DFT (r2SCAN) run on Dy4As3S [I4/mmm], (100) surface finished: adsorption energy E_ads of H at the r2SCAN level = 0.60 eV, r²SCAN adsorption energy of NH2 = -0.39 eV, difference in adsorption energy (H minus NH2) at the r2SCAN level = 0.99 eV